Calculated properties

Q: What does LDA give for Ga5Al3P3As5 (space group P3m1) (remark: doubtful)?
A: The electron effective mass m* is 0.11 m₀.

Task: estimate the PBE result for Ba3HfTi2O9 (barium hafnium titanium oxide) (space group Amm2) (+1% uniaxial strain along [001]) (remark: doubtful).
Answer: direction-averaged hole mass m_h (harmonic mean) 1.604 m₀

Task: estimate the r²SCAN result for Ta3Ga intermetallic (space group Cmmm) (on the lattice of V3Ga).
Answer: calculated VBM–CBM gap 0.0 eV

Q: What does GW (G₀W₀@PBE) give for Ge3Si (space group R3m)?
A: The calculated direct band gap is 1.028 eV.

Q: What does r²SCAN give for TiNbN2 (titanium niobium nitride) (space group P4/mmm) (+0.8% biaxial strain in the (110) plane)?
A: The cell length a is 3.076 Å, the unit-cell parameter c is 4.359 Å, the ρ is 6.795 g/cm³, the mean nearest-neighbour (NN) spacing is 2.163 Å, the shortest Ti–neighbor distance in the first coordination shell is 2.163 Å and the first-shell Ti bond distance (max.) is 2.187 Å.

Q: What does mBJ give for wurtzite GaAs (space group P63mc) (+2% biaxial strain in the (10-10) plane, other dimensions held)?
A: The calculated direct band gap is 1.160 eV.
In the lab, unstrained GaAs (F-43m) shows a band gap of 1.35 eV (direct).

Task: estimate the r²SCAN result for Sb2Te3 (space group R-3m) (remark: doubtful: it includes the strain energy of another functional's geometry).
Answer: formation enthalpy -0.1 eV per atom
When it is measured, the formation enthalpy is -56.5 kJ/mol (rhombohedral, 298 K).

Q: What does PBE+D3(BJ) give for NbReS2Se2 (space group R3m) (+1% biaxial strain in the (0001) plane)?
A: The strain along the (0001) plane normal is -0.221 %.

Q: What does PBE give for IrNiGe (iridium nickel germanide) (space group P6_3/mmc)?
A: The near-Fermi-level density of states (DOS, window half-width ≈ 0.2 eV) is 0.557 states/eV per atom.

Q: What does Tersoff (force field) give for SiGe (space group Cm)?
A: The V/N is 21 Å^3/atom.

Task: estimate the PBEsol result for Na2FCl (space group P4/mmm).
Answer: cell length a 3.710 Å, unit-cell parameter c 5.213 Å, ρ 2.323 g/cm³ and mean nearest-neighbour (NN) spacing 2.607 Å

Task: estimate the mBJ result for BiIn2GaO6 (bismuth indium gallium oxide) (space group R3).
Answer: calculated VBM–CBM gap 3.3 eV